Within r²SCAN+rVV10, Br6HgRbY (P-31c, no. 163) is found to have a calculated least direct gap of 2.68 eV and a calculated band gap with spin-orbit coupling of 2.60 eV.
Within r²SCAN+rVV10, La4InTe3 (I4/mmm) is found to have an elastic constant (C11) of 142 GPa, an elastic constant (C12) of 14.0 GPa, an elastic constant (C13) of 12.5 GPa, an elastic constant (C33) of 138 GPa, an elastic constant (C44) of 15.4 GPa and an elastic constant (C66) of 16.2 GPa.